Simulation summary

- alpha-silicon nitride (#159), interstitial argon (Ar<sub>i</sub>): r2SCAN distance from the Ar atom to its nearest neighbour, N (charge -2) 2.55 Å